Calculated properties

Formula; Space group; System; Theory; Remark; Result
(111) surface of iridium with 25% of its fcc hollows occupied by oxygen in a 2×2 superstructure; -; "surface Ir atom (bonded to 9 Ir, and to Cl of the adsorbate; 1.2 Å below the adsorbate-free surface's top heavy atom) beside intact adsorbed SiMeCl3, θ = 0.98 nm⁻²"; r2SCAN ΔSCF on r2SCAN+rVV10 geometries; "its lab check passed, but had no case like this; at best metastable, as a reacted form is lower"; "core-level Ir 4f7/2 binding energy (from the Fermi level, calibrated to one measured line) 60.26 eV; core-level Ir 4f7/2 binding-energy shift (relative to the substrate's own line) -0.55 eV; initial-state part of the Ir 4f7/2 shift (relative to the substrate's own line) -0.55 eV; final-state (screening) part of the Ir 4f7/2 shift (relative to the substrate's own line) 0.00 eV"
amorphous ternary oxide containing gallium and zinc in a mole ratio of 5 to 1; -; O atom (bonded to 3 Ga at 1.88 to 1.90 Å), pristine, quenched model 3; r2SCAN; "such values missed their lab check; a learned potential made the glass"; "quadrupole coupling C_Q of ¹⁷O 5.49 MHz; field-gradient asymmetry η 0.56"
otherwise clean InN(10-10); -; "reaction Ga(CH3)2* + H* → GaCH3* + CH4(g) (elimination from an adsorbed fragment; the group's CH3 leaves with the other site's H) at two bonded surface atoms (In-H and N-Ga(CH3)2), 1.61 nm² cell"; r2SCAN+rVV10; "not checked against measurements; a carrier lies partly on the slab's underside; the surface rearranged as it relaxed"; "reaction energy (to the separated products) 0.39 eV; reaction energy (to the adsorbed products, before desorption) 0.14 eV; desorption energy of the gaseous product 0.25 eV"
Al(C2H5)3 adsorbed on Al-terminated RuAl(100) precovered with 1.9 chd per nm²; -; 1.61 nm² cell, chd: 1,3-cyclohexadiene; RPBE//rev-vdW-DF2; the same calculation in rev-vdW-DF2 missed its lab check on clean surfaces; adsorption energy (negative if bound) 0.29 eV
an O vacancy near the interface of Al2O3 on In-terminated InP(001); -; 0.1 Å into the amorphous Al2O3 from interface 1, the upper cation-terminated (001) face of InP against Al2O3, total charge 0, reaction: the O vacancy + H2 → 2 H on its cations; HISS; "one path at one site in one model; the products have a lower arrangement; not checked against measurements"; energy of the final state relative to the neutral site alone and H2 in the gas 0.49 eV
hydroxylated m-ZrO₂(-111) at a bridging OH coverage of 4.5 nm⁻²; -; "surface O atom (bonded to 3 Zr, and to W of the adsorbate; 0.8 Å below the adsorbate-free surface's top heavy atom) beside intact adsorbed WF6, θ = 0.75 nm⁻²"; PBEsol ΔSCF on r2SCAN+rVV10 geometries; "its lab check passed, but had no case like this; a bond of the surface opens"; "core-level O 1s binding energy (from the vacuum level of the adsorbate-free surface, calibrated to one measured line) 535.65 eV; core-level O 1s binding-energy shift (relative to the substrate's own line) 0.82 eV"
aqueous cleavage of the Si-Ge bond of SiH2-Ge on an edge of a ten-atom cage cut from silicon and capped with H, as on a (100) face, with Si elsewhere (a cluster model of SiGe) by HF2⁻; -; plus 3 explicit H2O, etchant conc. 1 M, proceeding associatively; PBE0-D3(BJ)/SMD//B3LYP-D4; this method missed its lab check; "Gibbs energy of the reactant complex relative to the separated reactants (25 °C) 27.4 kJ/mol; Gibbs energy of the first transition state relative to the separated reactants (Si-F forms, 25 °C) 63.2 kJ/mol; Gibbs energy of the first intermediate relative to the separated reactants (adduct, 25 °C) 51.3 kJ/mol; Gibbs energy of the second intermediate relative to the separated reactants (with the bond broken and a new group on the center, 25 °C) 65.3 kJ/mol; Gibbs energy of the third transition state relative to the separated reactants (H transfer, 25 °C) 69.9 kJ/mol; Gibbs energy of the product complex relative to the separated reactants (25 °C) -3.9 kJ/mol"
the gas-phase dissociative ionization e⁻ + Ti(GeH3)(NMe2)3 → Ti(GeH3)(NMe2)2 + NMe2⁺ (rearranged) + 2 e⁻; -; -; PBE0-D3(BJ)//ωB97X-D3(BJ); not checked against measurements; thermochemical threshold energy at 0 K 9.34 eV
bixbyite In₂O₃; Ia-3; cadmium replacing indium (Cd(In)), charge 0, spin 1/2, on the In site with 6 O at a mean 2.19 Å, about C2 symmetry, nucleus: In with 6 O at 2.17 to 2.19 Å, 2.19 Å from the atom with the most spin, mean of 2 alike; HSE06; the isotropic part lacks core polarization; "principal ¹¹⁵In hyperfine value (smallest in size) -75.8 MHz; principal ¹¹⁵In hyperfine value (middle in size) -78.8 MHz; principal ¹¹⁵In hyperfine value (largest in size) -79.8 MHz"
cubic CdTe; -; chromium replacing cadmium (Cr(Cd)), spin magnetic moments of 4 and 5 μB in charge states 0 and -1, respectively; r2SCAN; such values missed their lab check; "relaxation energy (charge 0, from the geometry of charge -1) 0.14 eV; Huang Rhys factor (charge 0, from the geometry of charge -1) 19; effective phonon energy (charge 0, along the 0/-1 configuration coordinate) 6 meV; relaxation energy (charge -1, from the geometry of charge 0) 0.15 eV; Huang Rhys factor (charge -1, from the geometry of charge 0) 20; effective phonon energy (charge -1, along the 0/-1 configuration coordinate) 6 meV"
cleavage of the Si–O bond by aqueous H₂F₃⁻ in the Si(OSiH₃)(OH)₂-OH cluster model of SiO₂; -; plus 3 explicit H2O, etchant conc. 1 M, proceeding associatively; LC-ωPBE-D3(BJ)/SMD//B3LYP-D4; this method missed its lab check; "Gibbs energy of the reactant complex relative to the separated reactants (25 °C) 13.5 kJ/mol; Gibbs energy of the first transition state relative to the separated reactants (Si-F forms and H transfer, 25 °C) 55.5 kJ/mol; Gibbs energy of the first intermediate relative to the separated reactants (adduct, 25 °C) 34.7 kJ/mol; Gibbs energy of the second intermediate relative to the separated reactants (adduct, 25 °C) 26.1 kJ/mol; Gibbs energy of the second transition state relative to the separated reactants (Si-O breaks, 25 °C) 31.4 kJ/mol; Gibbs energy of the product complex relative to the separated reactants (25 °C) 6.8 kJ/mol"
cubic Y2O3; Ia-3; Zr on Y's site, charge -1, on the Y site with 6 O at 2.25 to 2.33 Å, atom: Y with 6 O at 2.24 to 2.45 Å, 3.5 Å from the defect; r2SCAN ΔSCF; such values missed their lab check, which had only other elements; "core-level Y 3d binding-energy shift (relative to the same site in the perfect crystal) -1.00 eV; core-level Y 3d binding-energy shift (relative to the mean over Y's sites in the perfect crystal) -1.03 eV; initial-state part of the Y 3d shift (relative to the same site in the perfect crystal) -0.44 eV; final-state (screening) part of the Y 3d shift (relative to the same site in the perfect crystal) -0.56 eV"